Simulation summary

r²SCAN+rVV10 predicts that MgCdPo2 (space group R3m) has a lattice thermal conductivity in its best direction at 300 K by the Boltzmann equation in r2SCAN of 2.70 W/(m K) and a rise in the lattice thermal conductivity in r2SCAN with dispersion forces at 300 K with one isotope of each element of 0.3 %. r2SCAN meta-GGA gives spinel manganese gallium oxide a bulk modulus of 186 GPa. r2SCAN meta-GGA predicts that TaNb2C2 (space group R-3m) has a density of 10.07 g/cm³, an energy above competing phases of 31 meV/atom, a cohesive energy of 7.86 eV/atom and a states at Fermi level of 0.32 per eV per atom. r2SCAN meta-GGA gives lead niobate (space group C2/c) an electronic permittivity by r2SCAN of 5.79.